Calculated properties

A (0001)-oriented film of Mn2Bi3 (around 9 angstroms thick, outermost manganese swapped out for rhenium) was studied in DFT (r2SCAN) (remark: doubtful), where its density of states within about 0.2 eV of the Fermi energy equals 0.722 states/eV per atom, its spin polarization ratio near the Fermi energy equals -1.06 % and its highest spin magnetic moment among all atomic sites equals 3.577 μB.